Compound	Symmetry	Case	Functional	Remark	Result
β-Si₃N₄ (0001) slab, Si-H coverage 6.0 nm⁻² and NH coverage 6.0 nm⁻²	-	etch step (*N)2(*NH)SiH + HF(g) → (*N)2SiHF···*NH2 (HF adding across the Si-N back bond (to *NH)), 1.50 nm² surface cell	r2SCAN+rVV10	-	vibrational zero-point correction to ΔE‡ with respect to the pre-reaction adsorption complex 0.02 eV; ZPE correction to the transition-state energy relative to the separated reactants 0.10 eV; zero-point energy correction to the adsorption energy prior to reaction 0.08 eV; change in zero-point energy from the separated reactants to the product 0.17 eV
CH₃ on Al/Ni-terminated NiAl(110) with 1.2 iPr-amd nm⁻² preadsorbed	-	1.64 nm² cell, iPr-amd: N,N'-diisopropylacetamidinate	rev-vdW-DF2	this method missed its lab check on clean surfaces	adsorption energy, with more negative values meaning stronger binding -1.59 eV
Cu(100) (clean surface)	-	surface Cu atom (bonded to H and 8 Cu; level with the adsorbate-free surface's top heavy atom; one of 6 alike) beside the adsorbed product of the step H2 → H* + H* (H2 dissociates at a bond to H), adsorbed at an areal density of 0.99/nm²	RPBE ΔSCF on r2SCAN+rVV10 geometries	the product may have lower forms	Cu 2p3/2 core-level binding energy relative to EF (calibrated against one experimental peak) 932.60 eV; Cu 2p3/2 binding energy shift relative to the substrate peak -0.21 eV
fluorinated hexagonal (wurtzite) ZnO(101̄0) with a surface F density of 11.9 nm⁻²	-	surface O atom (bonded to 3 Zn; 2.7 Å below the adsorbate-free surface's top heavy atom) beside intact adsorbed aniline, adsorbed at an areal density of 0.75/nm²	r2SCAN on r2SCAN+rVV10 geometries	the surface is metastable, as it has a lower form; a bond of the surface opens	Bader charge on O in the ground state -1.24 e; final-state Bader charge of O, including the core-hole charge -0.77 e
GaSb (gallium antimonide)	F4̄3m, No. 216	under (110)[001] shear, all other stress components relaxed	HSE06 on r2SCAN geometries	the same calculation in r2SCAN missed its lab check; a rough estimate, from a coarse k-mesh	theoretical shear strength estimated at the r2SCAN peak-stress strain 10.4 GPa
TiB2	P6/mmm	Y on Ti's site, rich limits set by the pure elements or spontaneous vacancies, ignoring other compounds	optB86b-vdW on r2SCAN geometries	not checked against measurements; may not be converged with the cell's size	solution energy of Y under Ti-rich conditions, relative to bulk Y 2.68 eV; solution energy of Y under B-rich conditions, relative to bulk Y -0.61 eV
ZnF₂(101) facet	-	reaction Zn* + 2 F* + Hhfac(g) → Zn vacancy + ZnF(hfac)(g) + HF(g) at a top Zn atom (originally bonded to 5 F), 1.32 nm² surface cell	ωB97M-V//r2SCAN+rVV10	r2SCAN+rVV10 missed its lab check on which materials etch	overall reaction energy per atom removed 3.07 eV
Ge₄SeS₃	P1̄, No. 2	Ruᵢ, ordered alloy, under the most favorable growth conditions for the defect, Δμ_Ru = -1.02 eV relative to the elemental phase	r2SCAN+rVV10 with HSE06 band edges	a lower state may be missing; an unsure finite-size correction; not checked against measurements	E_f(q = +4, EF = E_VBM) 1.51 eV
H/Ru(101̄0) with 2.2 H atoms nm⁻² adsorbed on the originally clean surface	-	removal of one surface atom as Ru(g), 0.92 nm² surface cell	r2SCAN+rVV10	not checked against measurements; an upper bound; its electronic state is in doubt; r2SCAN+rVV10's magnetism here may be an artefact	minimum removal energy over the sites sampled, any ligands coming from the surface 7.95 eV
BN (boron nitride)	F4̄3m, No. 216	Cr_B, charge 0, spin 3/2, about C2v symmetry, nucleus: B with 4 N at 1.53 to 1.59 Å, 2.55 Å from the atom with the most spin, mean of 4 alike	HSE06	-	¹¹B quadrupolar coupling constant CQ 0.36 MHz; quadrupole asymmetry parameter 0.57; atomic spin population (Voronoi partitioning) 0.010 electrons; s-orbital spin population in the atom's PAW sphere 0.002 electrons; atomic p spin population ρp (PAW sphere) 0.005 electrons
surface reaction CCCHO_ads → HCO_ads + C2_ads over Ir(100)	-	-	rev-vdW-DF2	-	C···C distance in the TS, breaking bond 2.14 Å; modulus of the imaginary harmonic frequency of the transition structure on a rigid slab 236 cm⁻¹; net atomic Bader charges summed over the adsorbate in the transition state -0.83 e; zero-point energy correction to the forward activation energy -0.05 eV
HfZrO₄ (HZO)	Pc, No. 7	(Sc_Hf–Hᵢ) defect complex, spin magnetic moments of 1 and 0 μB in charge states +1 and 0, respectively, metastable in charge state +1	HSE06	the host also self-traps holes; from an extrapolated curve; such barriers missed their lab check, and real ones can be far lower	Marcus hole-capture barrier, q = 0 0.09 eV
amorphous multicomponent oxide with In, Ga and Zn cations in a mole ratio of 1:1:2	-	In atom (with a share of the trapped electrons; neighbours O at 2.10, 2.21, 2.22 and 2.64 Å; nearest metal Zn at 2.60 Å; 1.75 Å from the defect) at an O vacancy with one H 3.1 Å away (charge -1; as H on metal; the missing O was bonded to 2 Ga and 1 Zn; the metals nearest to the vacant site are In at 1.8 Å, Zn at 2.1 Å, Ga at 2.7 Å, In at 3.0 Å and Ga at 3.1 Å)	r2SCAN	a learned potential made the glass; it may ionize in a larger cell; metals trap two of the electrons, and in HSE06 such forms are almost never as stable as charge +1	change in s-orbital occupation in the atomic sphere relative to the same atom in the defect-free structure 0.21
(Sc, Mo)-codoped t-HfO₂ (P42/nmc) with dopants on 6.25% and 3.12% of cation sites, respectively	-	relaxed lattice parameters and positions (zero stress), one Hf₂₉Sc₂MoO₆₄ SQS, no configurational averaging	LDA	the same calculation in r2SCAN+rVV10 missed its lab check	direction-averaged clamped-strain static permittivity 47.3; lowest principal clamped static permittivity ε^S 19.9; middle principal static relative permittivity at fixed strain 59.0; largest principal static εr at constant strain 63.1
Al2O3 on Ga-terminated GaAs(001)	-	added Mg atom (bonded to 3 O at 1.95 to 2.08 Å and 1 As at 2.50 Å; at the interface) at a Ga dangling bond (backed by two As and one O) with Mg in place of the Ga (charge 0; at the interface) in a stack	HSE06 ΔSCF	atoms' shifts narrowly missed their lab check; one small model of the interface; includes a wider rearrangement of the stack; atoms move off their sites; the defect has rebonded away from its first site	magnesium 2p core-electron binding energy (ref. GaAs VBM, single-line experimental calibration) 49.48 eV
the reaction Rh(acac)3(g) + SiHCl3(g) + 5/2 H2(g) → RhSi(s) + 3 CH3CCH(g) + 3 CH2CO(g) + 3 HCl(g) + 3 H2O(g)	-	acac: acetylacetonate	ωB97M(2) with measured sublimation enthalpies and rev-vdW-DF2's formation energy of the solid	the same calculation in ωB97M-V missed its lab check	ΔH(298 K) of reaction 8.84 eV
lanthanum- and titanium-doped Pca2_1 Hf₀.₅Zr₀.₅O₂ with the two dopants on 12.5% and 6.25% of the cation sites respectively and 3.12% of the O sites vacant for charge compensation	-	zero stress, single Hf₁₃Zr₁₃La₄Ti₂O₆₂ SQS, single domain, axis 1 ∥ long axis, axis 3 ∥ P (fluorite reference)	r2SCAN	not checked against measurements	C44 63 GPa; C55 54 GPa; C66 80 GPa
gas-phase reaction TiBr(OMe)3 → TiBr(OMe)2 + OMe	-	-	a collision-limit estimate on ωB97M(2)//PBE0-D3(BJ)	not checked against measurements	upper-bound log10 k(p→∞) at 200 °C, with k in s⁻¹ -24.1; upper-bound log10 k(p→∞) at 300 °C, with k in s⁻¹ -16.5; upper-bound log10 k(p→∞) at 400 °C, with k in s⁻¹ -11.1
gaseous Mg(OH)(Me-amd)	-	name: (N,N'-dimethylacetamidinato)(hydroxo)magnesium	PBE0-D3(BJ)//ωB97X-D3(BJ)	not checked against measurements	vertical ionisation energy (VIE) 7.69 eV; AIE 7.46 eV
OH-terminated α-cristobalite SiO₂(101) with 4.9 OH nm⁻² as single silanols	-	reaction O-SiH2I* + H2O2 → O-SiHI(OH)* + H2O (oxidant's insertion; following O-H* + SiH2I2 → O-SiH2I* + HI; the grafted Si is bonded to one O of the surface), 1.63 nm² supercell	rev-vdW-DF2//r2SCAN+rVV10	not checked against measurements; other bonds change too	net energy change from isolated reactants to isolated products -4.68 eV; reaction energy from isolated reactants to adsorbed products (before desorption) -5.38 eV; ΔE for desorption of the volatile product 0.70 eV
amorphous InGaZnO4 with 6.9 OH per nm²	-	loss peak (mostly the antisymmetric C-H stretch of CH3 bonded to C) in the infrared difference spectrum (after less before, reacting groups only, field normal to the surface, 20 cm-1 line width) of the step O-H* + O-SiH2(NEt2)* → (O)2SiH2* + HNEt2 (earlier: SiH2(NEt2)2 binds at O-H and loses NEt2 as HNEt2), 1.2 nm² cell	r2SCAN+rVV10	such values missed their lab check in r2SCAN+rVV10; one small patch, and a learned potential made the glass; the product may have lower forms	harmonic vibrational frequency 3094 cm⁻¹
reaction of aqueous HF with SiH(SiH₃)₂-H (a cluster model of silicon) that breaks the Si-H bond	-	1 M etchant, 2 more waters treated explicitly, associative channel	LC-ωPBE-D3(BJ)/SMD//B3LYP-D4	this method missed its lab check	reactant-complex free energy at 25 °C, referenced to the free reactants 27.5 kJ/mol; relative Gibbs free energy of TS1 (Si-F bond forming and 2 H transfers, 25 °C, separated reactants set to zero) 123.2 kJ/mol; ΔG(INT) vs. separated reactants (adduct, 25 °C) 119.1 kJ/mol; Gibbs free energy of the product complex relative to the separated reactants at 25 °C -25.3 kJ/mol
4H-SiC	P63mc	C on Si's site next to Ge on Si's site, 4H polytype, charge 0, on the Si site with 4 C at 1.89 to 1.90 Å and the Si site with 4 C at 1.88 to 1.89 Å, atom: Ge with 4 C at 1.94 to 2.00 Å, part of the defect	r2SCAN	-	ground-state Bader charge of Ge 1.46 e
amorphous multicomponent oxide with In, Ga and Zn cations in a mole ratio of 5:1:6	-	Zn atom (bonded to 4 O; 3.51 Å from the defect) at interstitial H (charge -1; as H on metal; nearest metals Zn at 1.7 Å, Zn at 1.9 Å, In at 2.3 Å, Zn at 2.5 Å and Zn at 3.1 Å)	HSE06 on r2SCAN geometries	such values missed their lab check; a learned potential made the glass; usually not the lowest form at this charge; includes a lasting rearrangement of the glass	⁶⁷Zn quadrupole coupling constant (C_Q) 21.1 MHz
amorphous multicomponent oxide with In, Ga and Zn cations in a mole ratio of 2:3:1	-	O atom (bonded to 1 In and 2 Ga; 3.10 Å from the defect) at interstitial H (charge -1; as a hydroxyl; nearest metals In at 2.3 Å, Ga at 2.5 Å, Ga at 2.6 Å, Ga at 2.7 Å and Zn at 3.0 Å)	r2SCAN	such values missed their lab check; a learned potential made the glass; metals trap two of the electrons, and in HSE06 such forms are almost never as stable as charge +1; includes a lasting rearrangement of the glass	¹⁷O C_Q 5.75 MHz; η (EFG) 0.28
monoclinic hafnium dioxide	P2₁/c, No. 14	(N_O–S_O) defect complex, charge 0, spin 1/2, on the O site with 4 Hf at a mean 2.20 Å and the O site with 3 Hf at a mean 2.08 Å, about C1 symmetry, nucleus: O with 4 Hf at 2.14 to 2.30 Å, 5.36 Å from the atom with the most spin	HSE06	this charge is never the stable one	principal component of A(¹⁷O) with the smallest absolute value -4.34 MHz; intermediate-magnitude principal value of the ¹⁷O hyperfine tensor -4.44 MHz; ¹⁷O HFC principal value Aii (greatest in magnitude) -10.6 MHz; core-polarisation term of the isotropic ¹⁷O HFCC 1.56 MHz
diamond cubic silicon	-	(Au_Si–Ga_Si) defect complex, charge -2, atom: Ga with 3 Si at 2.38 to 2.39 Å and 1 Au at 2.61 Å, part of the defect	HSE06 ΔSCF on r2SCAN geometries	such values missed their lab check, which had only other elements; one k-point can split like atoms by about 0.3 eV	Ga 2p core-level binding energy shift relative to substitutional Ga on the Si site in charge state -1 0.35 eV
α-Ga₂O₃ (R-3c) doped with Sb on 6.25% of the Ga sites (2.6×10²¹ cm⁻³)	-	neutral dopants on a regular lattice, r2SCAN cell of the dopant-free crystal, SOC off	TASK on r2SCAN geometries	not checked against measurements; the conduction band edge is ill-defined	E(lowest split CBM level, doped) − E_CBM(undoped) -2.020 eV; spectral weight of the lowest level of the split conduction band edge 36 %; shift of the second-lowest split CBM level upon doping 0.616 eV; spectral weight of the second-lowest sublevel of the split CBM 63 %
diffusion of the pair of substitutional Al and a vacancy on Si sites along the (113) twin boundary in C54 TiSi2	-	with a the shortest axis and c the longest	RPBE	not checked against measurements	defect formation energy at the boundary minus that of the same defect in bulk TiSi₂ -2.29 eV
As-doped AlN (P63mc, 2.78% of N sites substituted, 1.3×10²¹ cm⁻³)	-	neutral dopants on a regular lattice, r2SCAN cell of the dopant-free crystal, SOC off	r2SCAN	not checked against measurements; the valence band edge is ill-defined	doping-induced shift of the lowest sublevel of the split valence band edge -0.201 eV; SW of the lowest VBM sublevel 74 %; energy shift upon doping of the second-lowest component of the split valence band maximum 0.747 eV; spectral weight w of the second-lowest-lying state split from the VB edge 23 %
2H-aluminum nitride	-	(Ge_Al–V_N) defect complex, charge -1, spin 1/2, about Cs symmetry, nucleus: Al with 4 N at 1.89 to 1.90 Å, 3.27 Å from the atom with the most spin, mean of 2 alike	DD-PBE0 on HSE06 geometries	this charge is never the stable one	atomic spin population (Voronoi partitioning) 0.006 electrons
water-induced In–N bond scission in aqueous InF₂(H₂O)-NHIn(OH)₂(H₂O) (a molecular model of InN)	-	hydrolysis in pure water, 3 additional explicit water molecules	r2SCAN-D4/SMD//B3LYP-D4	this method missed its lab check; includes the metal's uptake of water; the metal may hold too few waters; forms with a further bridge, which can be much lower, were left out	reactant-complex free energy at 25 °C, referenced to the free reactants -69.4 kJ/mol; Gibbs free energy of the TS relative to separated reactants, In-N cleavage with H transfer, at 25 °C -6.4 kJ/mol; Gibbs free energy of the product complex relative to the separated reactants at 25 °C -77.5 kJ/mol